With r2SCAN+rVV10, we obtain for BaAuBi2 (Cmcm, no. 63) a magnitude of CQ(Au) of 120 MHz and an Au NQR frequency ν_NQR (highest line) of 61.0 MHz.